Q: What does r2SCAN shifted to the HSE06 gap give for Ba2ScPaO6 [Fm-3m]?
A: The refractive index at long wavelengths is 1.97, the electronic permittivity is 3.88, the refractive index at 589 nm is 2.00, the Abbe number is 44, the onset of direct absorption at 1 per μm is 6.05 eV and the calculated onset above band gap is 0.63 eV.

Q: What does r2SCAN shifted to the HSE06 gap give for CuLi4O6W [C2, no. 5]?
A: The refractive index at long wavelengths is 1.99, the electronic permittivity is 3.96, the refractive index at 589 nm is 2.04, the birefringence at long wavelengths is 0.153, the birefringence at 589 nm is 0.176 and the Abbe number is 30.

Q: What does r2SCAN shifted to the HSE06 gap with spin–orbit coupling give for CO3Yb [Pmmn, no. 59]?
A: The refractive index at long wavelengths is 2.04, the electronic permittivity is 4.18, the refractive index at 589 nm is 2.20, the birefringence at long wavelengths is 0.132, the birefringence at 589 nm is 0.127 and the Abbe number is 6.0.

Task: estimate the r2SCAN+rVV10 shifted to the HSE06 gap result for AmBr6Li3 [C2, no. 5].
Answer: refractive index at long wavelengths 1.82, electronic permittivity 3.32, refractive index at 589 nm 1.87, birefringence at long wavelengths 0.020, birefringence at 589 nm 0.022 and onset of direct absorption at 1 per μm 2.57 eV

Task: estimate the r2SCAN shifted to the HSE06 gap result for AuBa2O6Sc [R-3m, no. 166].
Answer: refractive index at long wavelengths 2.24, electronic permittivity 5.02, refractive index at 589 nm 2.34, birefringence at long wavelengths 0.071, birefringence at 589 nm 0.089 and Abbe number 16

Task: estimate the r2SCAN+rVV10 shifted to the HSE06 gap result for C10H4Br4N2 [Cc, no. 9].
Answer: refractive index at long wavelengths 1.89, electronic permittivity 3.56, refractive index at 589 nm 1.95, birefringence at long wavelengths 0.296, birefringence at 589 nm 0.332 and Abbe number 20

Task: estimate the r2SCAN+U shifted to the HSE06 gap result for AlO3V [P1, no. 1].
Answer: refractive index at long wavelengths 1.95, electronic permittivity 3.81, refractive index at 589 nm 2.02, birefringence at long wavelengths 0.121, birefringence at 589 nm 0.194 and onset of direct absorption at 1 per μm 2.81 eV

Q: What does r2SCAN+U shifted to the HSE06 gap give for Cs2F6NiS [I4/mmm, no. 139]?
A: The refractive index at long wavelengths is 1.66, the electronic permittivity is 2.75, the refractive index at 589 nm is 1.68, the birefringence at long wavelengths is 0.177, the birefringence at 589 nm is 0.195 and the Abbe number is 38.

Q: What does r2SCAN+rVV10 shifted to the HSE06 gap give for C22H13F [P21, no. 4]?
A: The refractive index at long wavelengths is 2.03, the electronic permittivity is 4.11, the refractive index at 589 nm is 2.18, the birefringence at long wavelengths is 0.402, the birefringence at 589 nm is 0.488 and the Abbe number is 7.9.

Task: estimate the r2SCAN shifted to the HSE06 gap result for LiO3PbRb [P21/m, no. 11].
Answer: refractive index at long wavelengths 1.92, electronic permittivity 3.68, refractive index at 589 nm 2.00, birefringence at long wavelengths 0.146, birefringence at 589 nm 0.165 and Abbe number 13

Task: estimate the r2SCAN+rVV10 shifted to the HSE06 gap result for NaCuI2Br6 [P-1].
Answer: refractive index at long wavelengths 3.52, electronic permittivity 12.4, refractive index at 589 nm 2.03, birefringence at long wavelengths 2.872, birefringence at 589 nm 0.887 and onset of direct absorption at 1 per μm 0.57 eV

Q: What does r2SCAN shifted to the HSE06 gap give for CaCl2CuO2Sr [I4mm, no. 107]?
A: The refractive index at long wavelengths is 1.96, the electronic permittivity is 3.83, the refractive index at 589 nm is 2.04, the birefringence at long wavelengths is 0.241, the birefringence at 589 nm is 0.326 and the Abbe number is 14.

Task: estimate the r2SCAN+rVV10 shifted to the HSE06 gap result for Ag2Cl4Hg [I-4, no. 82].
Answer: refractive index at long wavelengths 2.05, electronic permittivity 4.21, refractive index at 589 nm 2.16, birefringence at long wavelengths 0.175, birefringence at 589 nm 0.198 and onset of direct absorption at 1 per μm 2.72 eV

Task: estimate the r2SCAN shifted to the HSE06 gap result for La3LiS7Si [P63, no. 173].
Answer: refractive index at long wavelengths 2.46, electronic permittivity 6.05, refractive index at 589 nm 2.60, birefringence at long wavelengths 0.011, birefringence at 589 nm 0.015 and Abbe number 14

Task: estimate the r2SCAN shifted to the HSE06 gap result for BaCm2F8 [C2/m, no. 12].
Answer: refractive index at long wavelengths 1.59, electronic permittivity 2.52, refractive index at 589 nm 1.59, birefringence at long wavelengths 0.020, birefringence at 589 nm 0.020 and Abbe number 96

Task: estimate the r2SCAN shifted to the HSE06 gap result for CLaN2O2U [Cm, no. 8].
Answer: refractive index at long wavelengths 2.45, electronic permittivity 5.99, refractive index at 589 nm 1.96, birefringence at long wavelengths 0.228, birefringence at 589 nm 1.495 and onset of direct absorption at 1 per μm 1.57 eV

Q: What does r2SCAN+rVV10 shifted to the HSE06 gap give for GaNb4Se2Te6 [Imm2, no. 44]?
A: The refractive index at long wavelengths is 3.92, the electronic permittivity is 15.4, the refractive index at 589 nm is 3.36, the birefringence at long wavelengths is 0.235, the birefringence at 589 nm is 0.283 and the onset of direct absorption at 1 per μm is 0.72 eV.

Q: What does r2SCAN shifted to the HSE06 gap give for Br2F4K2Ru [C2/m, no. 12]?
A: The refractive index at long wavelengths is 1.75, the electronic permittivity is 3.05, the refractive index at 589 nm is 2.01, the birefringence at long wavelengths is 0.340, the birefringence at 589 nm is 0.904 and the onset of direct absorption at 1 per μm is 1.99 eV.

Q: What does r2SCAN shifted to the HSE06 gap give for cesium hexafluoroarsenate [R-3, no. 148]?
A: The refractive index at long wavelengths is 1.43, the electronic permittivity is 2.03, the refractive index at 589 nm is 1.43, the birefringence at long wavelengths is 0.005, the birefringence at 589 nm is 0.005 and the Abbe number is 100.

Task: estimate the r2SCAN shifted to the HSE06 gap result for Rb2PbCdF6 [Fm-3m].
Answer: refractive index at long wavelengths 1.58, electronic permittivity 2.49, refractive index at 589 nm 1.60, Abbe number 38, onset of direct absorption at 1 per μm 5.71 eV and calculated onset above band gap 0.78 eV

Q: What does r2SCAN+rVV10 shifted to the HSE06 gap give for AgGdRaS3 [C2/m, no. 12]?
A: The refractive index at long wavelengths is 2.43, the electronic permittivity is 5.90, the refractive index at 589 nm is 2.61, the birefringence at long wavelengths is 0.025, the birefringence at 589 nm is 0.083 and the onset of direct absorption at 1 per μm is 2.57 eV.

Q: What does r2SCAN+U+rVV10 shifted to the HSE06 gap give for Fr2CuMnCl6 [I4/mmm]?
A: The refractive index at long wavelengths is 2.09, the electronic permittivity is 4.35, the refractive index at 589 nm is 2.74, the birefringence at long wavelengths is 0.329, the birefringence at 589 nm is 1.057 and the onset of direct absorption at 1 per μm is 1.90 eV.

Task: estimate the r2SCAN+rVV10 shifted to the HSE06 gap result for C8H20AlNO [P-1, no. 2].
Answer: refractive index at long wavelengths 1.57, electronic permittivity 2.46, refractive index at 589 nm 1.58, birefringence at long wavelengths 0.024, birefringence at 589 nm 0.025 and Abbe number 62

Task: estimate the r2SCAN+rVV10 shifted to the HSE06 gap result for Cl6H8P2Pu [Fm-3m, no. 225].
Answer: refractive index at long wavelengths 1.73, electronic permittivity 2.99, refractive index at 589 nm 1.76, Abbe number 36, onset of direct absorption at 1 per μm 3.78 eV and calculated onset above band gap 0.58 eV

Task: estimate the r2SCAN+rVV10 shifted to the HSE06 gap result for Tl2BiInBr6 [R3].
Answer: refractive index at long wavelengths 2.31, electronic permittivity 5.32, refractive index at 589 nm 2.53, birefringence at long wavelengths 0.070, birefringence at 589 nm 0.076 and onset of direct absorption at 1 per μm 2.67 eV

Task: estimate the r2SCAN+rVV10 shifted to the HSE06 gap result for Na3PrTb2Te6 [C2/m, no. 12].
Answer: refractive index at long wavelengths 2.64, electronic permittivity 6.95, refractive index at 589 nm 3.00, birefringence at long wavelengths 0.177, birefringence at 589 nm 0.329 and onset of direct absorption at 1 per μm 2.75 eV

Q: What does r2SCAN+rVV10 shifted to the HSE06 gap give for Cl12Cs4CuSb2 [C2/m, no. 12]?
A: The refractive index at long wavelengths is 2.20, the electronic permittivity is 4.82, the refractive index at 589 nm is 1.78, the birefringence at long wavelengths is 0.504, the birefringence at 589 nm is 1.742 and the onset of direct absorption at 1 per μm is 1.51 eV.

Task: estimate the r2SCAN+rVV10 shifted to the HSE06 gap result for At3KNa2 [I4/mmm, no. 139].
Answer: refractive index at long wavelengths 1.92, electronic permittivity 3.69, refractive index at 589 nm 1.99, birefringence at long wavelengths 0.001, birefringence at 589 nm 0.002 and Abbe number 17

Q: What does r2SCAN+U shifted to the HSE06 gap give for Fe5Li5O24Si7 [P1, no. 1]?
A: The refractive index at long wavelengths is 1.63, the electronic permittivity is 2.64, the refractive index at 589 nm is 1.65, the birefringence at long wavelengths is 0.053, the birefringence at 589 nm is 0.061 and the Abbe number is 31.

Q: What does r2SCAN shifted to the HSE06 gap give for BeCaHP [P3m1, no. 156]?
A: The refractive index at long wavelengths is 2.72, the electronic permittivity is 7.40, the refractive index at 589 nm is 2.94, the birefringence at long wavelengths is 0.077, the birefringence at 589 nm is 0.073 and the onset of direct absorption at 1 per μm is 3.12 eV.

Task: estimate the r2SCAN+U shifted to the HSE06 gap result for B2K2O6U [R-3m, no. 166].
Answer: refractive index at long wavelengths 1.71, electronic permittivity 2.92, refractive index at 589 nm 1.73, birefringence at long wavelengths 0.076, birefringence at 589 nm 0.083 and Abbe number 44

Q: What does r2SCAN shifted to the HSE06 gap give for InLa5S8 [I-4, no. 82]?
A: The refractive index at long wavelengths is 2.80, the electronic permittivity is 7.84, the refractive index at 589 nm is 3.38, the birefringence at long wavelengths is 0.030, the birefringence at 589 nm is 0.267 and the onset of direct absorption at 1 per μm is 1.99 eV.